Calculated properties

[B3LYP-D4/C-PCM with 12 explicit outer waters] hydrated NH4⁺ ion in solution, singlet: average number of HBs donated to the outer solvating waters = 3.3, average number of solute–outer water hydrogen bonds with the solute as acceptor = 0.0
[B3LYP-D4/C-PCM with 12 explicit outer waters] CHN4⁻ in water, singlet; ligand, in any protonation state: tetrazolate: average number of HBs donated to the outer solvating waters = 0.0, average number of solute–outer water hydrogen bonds with the solute as acceptor = 4.7
[B3LYP-D4/C-PCM with 12 explicit outer waters] hydrated C6H10N3O2⁺ ion in solution, singlet, protonated at amine N and ring N ×2; ligand, in any protonation state: L-histidinate: average number of HBs donated to the outer solvating waters = 4, average number of solute–outer water hydrogen bonds with the solute as acceptor = 3.7
[B3LYP-D4/C-PCM with 12 explicit outer waters] C4H5NO4 dianion in water, singlet; ligand, in any protonation state: iminodiacetate (remark: a structure keeps a stray imaginary mode): average number of HBs donated to the outer solvating waters = 0.0, average number of solute–outer water hydrogen bonds with the solute as acceptor = 9.7
[B3LYP-D4/C-PCM with 12 explicit outer waters] aqueous C6H11N3O2²⁺, singlet, protonated at amine N, carboxyl O and ring N ×2; ligand, in any protonation state: L-histidinate: average number of HBs donated to the outer solvating waters = 6, average number of solute–outer water hydrogen bonds with the solute as acceptor = 1.7
[B3LYP-D4/C-PCM with 12 explicit outer waters] aqueous C10H15N2O8⁻, singlet, protonated at amine N ×2 and carboxyl O; ligand, in any protonation state: ethylenediaminetetraacetate: average number of HBs donated to the outer solvating waters = 1, average number of solute–outer water hydrogen bonds with the solute as acceptor = 9.7
[B3LYP-D4/C-PCM with 12 explicit outer waters] CH2O2 molecule in water, singlet, protonated at carboxyl O; ligand, in any protonation state: formate: average number of HBs donated to the outer solvating waters = 1, average number of solute–outer water hydrogen bonds with the solute as acceptor = 2.7
[B3LYP-D4/C-PCM with 12 explicit outer waters] C2H3O3⁻ in water, singlet, protonated at alcohol O; ligand, in any protonation state: glycolate: average number of HBs donated to the outer solvating waters = 0.7, average number of solute–outer water hydrogen bonds with the solute as acceptor = 5.7
[B3LYP-D4/C-PCM with 12 explicit outer waters] aqueous C4H5O6⁻, singlet, protonated at alcohol O ×2 and carboxyl O; ligand, in any protonation state: L-tartrate: average number of HBs donated to the outer solvating waters = 2, average number of solute–outer water hydrogen bonds with the solute as acceptor = 7
[B3LYP-D4/C-PCM with 12 explicit outer waters] NCS⁻ in water, singlet; ligand, in any protonation state: thiocyanate: average number of HBs donated to the outer solvating waters = 0.0, average number of solute–outer water hydrogen bonds with the solute as acceptor = 4.7
[B3LYP-D4/C-PCM with 12 explicit outer waters] H3PO2 molecule in water, singlet, protonated at O; ligand, in any protonation state: hypophosphite: average number of HBs donated to the outer solvating waters = 1, average number of solute–outer water hydrogen bonds with the solute as acceptor = 4
[B3LYP-D4/C-PCM with 12 explicit outer waters] aqueous C6H22N4⁴⁺, singlet, protonated at amine N ×4; ligand, in any protonation state: triethylenetetramine: average number of HBs donated to the outer solvating waters = 8.7, average number of solute–outer water hydrogen bonds with the solute as acceptor = 0.0
[B3LYP-D4/C-PCM with 12 explicit outer waters] aqueous C2O4²⁻, singlet; ligand, in any protonation state: oxalate: average number of HBs donated to the outer solvating waters = 0.0, average number of solute–outer water hydrogen bonds with the solute as acceptor = 8